Simulation summary

Within r²SCAN+rVV10//rev-vdW-DF2, the elementary step CH3C(CH2)CH2* + * → CH3C(CH)CH2* + H* on Mo(321) (remark: the same calculation in rev-vdW-DF2 missed its lab check) is found to have an activation barrier from the adsorbed reactant of 0.89 eV.
The point defect V_Ga in wurtzite GaN (charge state -1, S = 1, approximately Cs symmetry) was studied in r²SCAN on HSE06 geometries, where its net spin on all the Ga atoms equals -0.04 electrons and its net spin on all the N atoms equals 2.04 electrons.
Within DFT (r2SCAN), an In atom (with a share of the trapped electrons; neighbours O at 2.04, 2.17, 2.28 and 2.33 Å; nearest metal In at 2.77 Å; 4.16 Å from the defect) at interstitial H (charge -1; as a hydroxyl; nearest metals Ga at 2.5 Å, Zn at 2.7 Å, In at 2.8 Å, Ga at 3.4 Å and Zn at 3.6 Å) in amorphous In-Ga-Zn-O (In:Ga:Zn = 1:1:4) (remark: not checked against measurements; a learned potential made the glass; metals trap two of the electrons, and in HSE06 such forms are almost never as stable as charge +1; includes a lasting rearrangement of the glass; without the cell's charged background, about 0.2 eV higher per unit of positive charge; with the core hole its sign may differ) is found to have an initial-state In 1s binding-energy shift (relative to its element's mean in the defect-free film) of -0.24 eV and an initial-state In 1s binding-energy shift (relative to the same atom without the defect) of -0.38 eV.
the surface step SiCl2I(ads) → SiClI(ads) + Cl(ads) on CsCl-structured RuSi(110) with mixed Ru/Si termination was studied in harmonic transition-state theory on optB88-vdW//rev-vdW-DF2 (remark: the same calculation in rev-vdW-DF2 missed its lab check on barriers; the saddle has no imaginary mode on a rigid slab), where its log10 of the forward rate constant in s⁻¹ (200 °C) equals 4.2, its log10 of the forward rate constant in s⁻¹ (300 °C) equals 5.7, its log10 of the forward rate constant in s⁻¹ (400 °C) equals 6.8 and its log10 of the backward rate constant in s⁻¹ (300 °C, per site at unit coverages) equals 11.2.
Within r²SCAN+rVV10, a free-standing (100) slab of polar orthorhombic (Pca21) Hf0.5Zr0.5O2 with 2 cation layers (c-axis polarization, plane-by-plane Hf/Zr alternation, top and bottom each with 2 × (2 F in place of one O) per 26 Å² cell) (remark: not checked against measurements) is found to have a polar displacement in the film's middle as a share of the bulk's (along the bulk's direction) of 103 %, a polar displacement of the cations relative to the anions in the film's middle (in-plane magnitude) of 0.296 Å and a polar displacement of the cations relative to the anions in the film's middle (toward the positive face) of 0.005 Å.
the gas-phase dissociative electron attachment e⁻ + ZrCp2Me → ZrCpMe⁻ + Cp was studied in ωB97M-V//ωB97X-D3(BJ) (remark: not checked against measurements; a ground state's spin is unsure), where its thermochemical threshold energy at 0 K equals 4.39 eV.
An O atom (bonded to 2 In and 2 Zn; 3.39 Å from the defect) at an O vacancy (charge 0; the missing O was bonded to 2 In and 1 Ga; nearest metals In at 1.9 Å, In at 2.0 Å, Ga at 2.9 Å, Zn at 3.9 Å and Zn at 4.0 Å) in low-density a-InGaZnO4 (ρ = 5.53 g/cm³) was studied in DFT (r2SCAN) (remark: such values missed their lab check; a learned potential made the glass), where its quadrupole coupling C_Q of ¹⁷O equals 2.94 MHz and its field-gradient asymmetry η equals 0.76.
an O vacancy near the interface of amorphous HfO2 on monolayer WSe2 (in a-HfO2, 3.5 Å from interface 2, site bonded to 4 Hf, E_F at the monolayer WSe2 VBM, referenced to molecular O2) was studied in r²SCAN+rVV10 (remark: one site in one model; a lower structure may be missing; not checked against measurements), where its formation energy (charge +2) equals 2.82 eV.
The reaction PH3(g) → PH2* + H* (dissociative adsorption; PH2 goes to the Ga atom and H to the As atom) at the two atoms of one dimer (bare Ga and bare As) on bare GaAs(001)c(4×4)α slab (at the center dimer of a dimer block, 1.28 nm² supercell) was studied in transition-state theory on rev-vdW-DF2//r²SCAN+rVV10 (remark: r2SCAN+rVV10 missed its lab check on barriers), where its log10 of the rate of crossing the barrier in s⁻¹ (from the gas at 1 Torr, per free site, 400 °C) equals -2.7, its log10 of the rate of crossing the barrier in s⁻¹ (from the gas at 1 Torr, per free site, 550 °C) equals -1.7, its log10 of the rate of crossing the barrier in s⁻¹ (from the gas at 1 Torr, per free site, 700 °C) equals -1.0, its log10 of the rate constant of crossing the barrier in s⁻¹ (from the adsorbed state, 400 °C) equals 3.3, its log10 of the rate constant of crossing the barrier in s⁻¹ (from the adsorbed state, 550 °C) equals 4.9 and its log10 of the rate constant of crossing the barrier in s⁻¹ (from the adsorbed state, 700 °C) equals 6.1.
Within ωB97M-V//PBE0-D3(BJ), the gas-phase reaction Se(OH) → Se + OH (remark: not checked against measurements) is found to have a bond dissociation enthalpy at 298 K of 273.3 kJ/mol, a Gibbs energy of reaction at 298 K and 1 bar of 241 kJ/mol, a Gibbs energy of reaction at 500 K and 1 bar of 219 kJ/mol and a Gibbs energy of reaction at 700 K and 1 bar of 196 kJ/mol.
Within r²SCAN+rVV10, the reaction Ru(tmm)(CO)3 → Ru(tmm)(CO)2* + CO (Ru(tmm)(CO)3 = tricarbonyl(trimethylenemethane)ruthenium) at a full inhibitor layer of aniline (bound by aniline + OH* → C6H6N* + H2O; 3.9 per nm²), less one molecule per cell, on amorphous Ta2O5 with 4.7×10¹⁴ OH/cm² (1.27 nm² periodic slab model) (remark: one patch of a glass that a learned potential made; the slab has a lower form) is found to have a Bader charge of the reacting O atom at the transition state of -1.21 e, a Bader charge of the reacting Ru atom at the transition state of 0.87 e and a Bader charge of the reacting C atom at the transition state of 1.11 e.
a slab model of the tetragonal HfO2 (101) surface (P42/nmc, free-standing, 6 cation layers) (indexed on a 3.6 × 3.6 × 5.2 Å cell, 1×2 cell, bare, doped with 2 Y for Hf and 1 O vacancy per 89 Å² cell, dopants in the middle layers) was studied in r²SCAN on r²SCAN+rVV10 geometries (remark: not checked against measurements; the doped film is only metastable), where its solution energy (taking up bixbyite Y2O3 and giving off monoclinic HfO2) equals -0.269 eV per Y and its magnitude of the change on doping in the vacuum-level step equals 0.19 eV.
Within PBEsol ΔSCF on r²SCAN+rVV10 geometries, a surface O atom (bonded to 3 Zr, and to Hf of the adsorbate; 0.4 Å below the adsorbate-free surface's top heavy atom) beside intact adsorbed Hf(NEtMe)4 on bare monoclinic ZrO2(-111) (coverage 0.75 per nm²) (remark: its lab check passed, but had no case like this) is found to have a core-level O 1s binding energy (from the vacuum level of the adsorbate-free surface, calibrated to one measured line) of 535.12 eV and a core-level O 1s binding-energy shift (relative to the substrate's own line) of -0.22 eV.
The reaction Ru(tmm)(CO)3 → Ru(tmm)(CO)2* + CO* (Ru(tmm)(CO)3 = tricarbonyl(trimethylenemethane)ruthenium) at a full inhibitor layer of butanethiol (bound by BuSH → C4H9* + S* + ½ H2; 2.7 per nm²), less one molecule per cell, on clean (110) surface of tungsten (1.48 nm² periodic slab model) was studied in r²SCAN+rVV10 (remark: an unconfirmed saddle; the inhibitors move aside, over an unknown barrier), where its Bader charge of the reacting Ru atom at the transition state equals 0.32 e and its Bader charge of the reacting C atom at the transition state equals 0.06 e.
Within TASK, interstitial-type H defect near the boundary of non-crystalline HfO2 on non-crystalline Al2O3 (d = 0.8 Å from interface 2 into a-Al2O3, bonding: 1 O (q = +1), 2 Hf (q = -1)) (remark: one site in one model; the H stays a proton, with its electrons on the stack's own atoms; not converged with the cell's size; a charge may be bound only by the small cell; its depth differs with its charge; the same calculation in HSE06 missed its lab check) is found to have an effective correlation energy U (charge 0) of -3.57 eV.
Ga8CoY2 (P4/mmm) (crystal structure from r2SCAN) was studied in r²SCAN + spin-orbit coupling + Boltzmann transport with a constant mean free path (remark: not checked against measurements), where its transverse orbital magnetoresistance Δρ/ρ (averaged over three axes, with field times mean free path at 100 T nm) equals 2.6 %, its transverse orbital magnetoresistance Δρ/ρ (averaged over three axes, with field times mean free path at 1000 T nm) equals 58 %, its longitudinal orbital magnetoresistance Δρ/ρ (averaged over three axes, with field times mean free path at 100 T nm) equals 1.2 % and its longitudinal orbital magnetoresistance Δρ/ρ (averaged over three axes, with field times mean free path at 1000 T nm) equals 17 %.
An O atom (bonded to 1 In and 3 Zn; 3.62 Å from the defect) at an O vacancy (charge 0; the missing O was bonded to 1 Ga and 3 Zn; nearest metals Zn at 1.5 Å, Zn at 1.6 Å, Zn at 1.9 Å, Ga at 2.6 Å and Zn at 3.1 Å) in amorphous In-Ga-Zn-O (In:Ga:Zn = 1:3:6) was studied in LAK on r²SCAN geometries (remark: such values missed their lab check; a learned potential made the glass; includes a lasting rearrangement of the glass), where its quadrupole coupling C_Q of ¹⁷O equals -1.83 MHz.
Within r²SCAN+rVV10 on rescaled rev-vdW-DF2 geometries, Br in place of one Ru atom 0.7 Å below the Ru(10-10) surface (Br relaxes off the site) (remark: the same calculation in rev-vdW-DF2 missed its lab check on pure metals) is found to have a substitution energy (Br taken from gaseous HBr minus ½ H2, Ru returned to solid Ru) of -0.86 eV and a segregation energy (from the like site 4.6 Å deep, negative if this site is favored) of -5.53 eV.
Within PBEsol ΔSCF on r²SCAN+rVV10 geometries, a Sn atom (in C6H18N3Sn; bonded to 3 N, and to Ir of the surface) of reacted Sn(NMe2)4 (split into C6H18N3Sn (on Ir) and C2H6N (on Ir)) on pristine iridium (111) substrate (adsorbed at an areal density of 0.98/nm²) (remark: its lab check passed, but had no case like this; its calibration, in a metal, may not carry over; other products may be lower) is found to have a core-level Sn 3d5/2 binding energy (from the Fermi level, calibrated to one measured line) of 485.63 eV.
Within HSE06+rVV10 on r²SCAN+rVV10 geometries, one Zr atom on free-standing monolayer graphene with a single-hexagon pore of six missing atoms (remark: the same calculation in r2SCAN+rVV10 missed its lab check) is found to have a binding energy (at its deepest site, against the free atom, positive if bound) of 10.45 eV and an energy relative to an adatom on the pristine sheet (at its deepest site) of -8.45 eV.
Interstitial Cl in Ni2Al3 (P-3m1) was studied in RPBE + defect scattering theory (remark: not checked against measurements; a host atom left its site as it relaxed), where its residual resistivity in the dilute limit (averaged over directions) equals 37.1 μΩ cm per at.%.
Within HSE06 on r²SCAN geometries, a Ga atom (bonded to 4 O; 3.42 Å from the defect) at an O vacancy holding two H (charge 0; as two H on metals; the missing O was bonded to 1 Ga and 3 Zn; nearest metals Zn at 1.7 Å, Zn at 1.9 Å, Zn at 1.9 Å, Ga at 2.4 Å and In at 3.5 Å) in amorphous In-Ga-Zn-O (In:Ga:Zn = 1:2:1) (remark: such values missed their lab check; a learned potential made the glass; includes a lasting rearrangement of the glass) is found to have a quadrupole coupling C_Q of ⁷¹Ga of 13.8 MHz.
the gas-phase reaction Hf(N(CH3)2)4 → HfH(N(CH3)2)3 + CH3NCH2 was studied in r²SCAN-D4//PBE0-D3(BJ) (remark: not checked against measurements), where its reaction enthalpy at 298 K equals 192.2 kJ/mol.
A Ga atom (with a share of the trapped electrons; neighbours O at 1.86, 1.87 and 2.01 Å; nearest metal Ga at 2.38 Å; 4.33 Å from the defect) at an O vacancy holding one H (charge -1; as H on metal; the missing O was bonded to 3 Ga; nearest metals Ga at 1.8 Å, Ga at 1.9 Å, Ga at 2.3 Å, Zn at 3.1 Å and Zn at 3.2 Å) in amorphous Ga-Zn oxide (Ga:Zn = 1:1) was studied in HSE06 ΔSCF on r²SCAN geometries (remark: not checked against measurements; a learned potential made the glass; metals trap two of the electrons, and in HSE06 such forms are almost never as stable as charge +1; without the cell's charged background, about 0.2 eV higher per unit of positive charge), where its core-level Ga 2p binding-energy shift (relative to its element's mean in the defect-free film) equals -0.37 eV.
interstitial H near the SiO2/GaN interfaces on both polar faces (3.6 Å into the amorphous SiO2 from interface 2, the N face, (000-1), of GaN against SiO2, bonded to 1 O at charge +1, bonded to 1 Ga at charge -1, Fermi level at the VBM of GaN, against H2 molecules) was studied in HISS (remark: one site in one model; includes a wider rearrangement of the stack; not checked against measurements), where its formation energy (charge -1) equals 3.76 eV.
Within ωB97M-V/SMD//B3LYP-D4, the aqueous cleavage of the Hf-O bond of Hf(OH)3-OZr(OH)3 (a cluster model of doped or mixed HfO2) by H3PO4 (explicit solvation by 3 extra H2O, etchant conc. 1 M, alternate mechanism to the lowest found, via initial addition of the new ligand to the metal) (remark: this method missed its lab check; the metal has fewer neighbors than in many solids, so may react far more easily than its film; the metal may hold too few waters; ωB97M-V's barriers on metals are below measured ones; forms with a further bridge, which can be much lower, were left out) is found to have a Gibbs energy barrier at 25 °C (largest rise from the reactants or any minimum reached first) of 90.7 kJ/mol.
Within optB88-vdW//rev-vdW-DF2, the surface reaction CCCHCHCC_ads → CCHCHCC_ads + C_ads at the Al/Ni-terminated (110) surface of NiAl (remark: not checked against measurements) is found to have a reaction energy (each species adsorbed separately) of 0.48 eV.
Within r²SCAN+rVV10, 4L MoSe2 with the stacking sequence AbA-CaC-AcA-CaC (site order: bottom to top, uppercase = anion) (remark: not checked against measurements) is found to have a share of the conduction band minimum on layer 1 from the bottom of 8 %, a share of the conduction band minimum on layer 2 from the bottom of 34 %, a share of the conduction band minimum on layer 3 from the bottom of 41 % and a share of the conduction band minimum on layer 4 from the bottom of 17 %.
Within a collision-limit estimate on PBE0-D3(BJ), the gas-phase reaction RhCp(CO)(thf) → RhCp(CO) + THF (thf: tetrahydrofuran) (remark: not checked against measurements; a ground state's spin is unsure) is found to have a log10 of an upper bound on the high-pressure rate constant in s⁻¹ (200 °C) of 8.9, a log10 of an upper bound on the high-pressure rate constant in s⁻¹ (300 °C) of 10.7 and a log10 of an upper bound on the high-pressure rate constant in s⁻¹ (400 °C) of 11.9.
Se on Ge's site in zinc-blende GeSi (F-43m) (ordered model, charge +2, no free-carrier scattering, 1e20 defects/cm³) was studied in r²SCAN + T-matrix and Boltzmann transport (remark: this method missed its lab check on dopants that give free carriers; the real, disordered material conducts heat much less well), where its mean phonon-defect scattering rate from the force-constant change alone (0.5 THz) equals 0.0041 ns⁻¹, its mean phonon-defect scattering rate from the force-constant change alone (1 THz) equals 0.068 ns⁻¹, its mean phonon-defect scattering rate from the force-constant change alone (1.5 THz) equals 0.36 ns⁻¹, its mean phonon-defect scattering rate from the force-constant change alone (2 THz) equals 1.3 ns⁻¹, its mean phonon-defect scattering rate from the force-constant change alone (3 THz) equals 14 ns⁻¹ and its mean phonon-defect scattering rate from the force-constant change alone (4 THz) equals 12 ns⁻¹.
Within HSE06 on r²SCAN geometries, an H atom (neighbours Zn at 1.63 Å (which has 3 O), Zn at 1.73 Å (3 O); nearest O at 2.50 and 2.60 Å) at interstitial H (charge -1; as H on metal; nearest metals Zn at 1.6 Å, Zn at 1.7 Å, Zn at 2.6 Å, Zn at 2.6 Å and Zn at 2.8 Å) in amorphous indium zinc oxide with an atomic In:Zn ratio of 1:3 (remark: such values missed their lab check, which had only other elements; a learned potential made the glass; usually not the lowest form at this charge; includes a lasting rearrangement of the glass) is found to have a quadrupole coupling C_Q of ²H of 0.059 MHz and a field-gradient asymmetry η of 0.52.
The band of the scissor of NH2 bonded to Si (6 modes per cell) at the reacting site after the step N-H* + MoF6 → N-MoF5* + HF on NH2/NH-terminated β-Si3N4(0001) (6.0 NH2 nm⁻², 6.0 NH nm⁻²) (slab model with a cell area of 1.5 nm²) was studied in rev-vdW-DF2 (remark: not checked against measurements; the product may have lower forms), where its infrared intensity (per cell, field normal to the surface) equals 140 km/mol.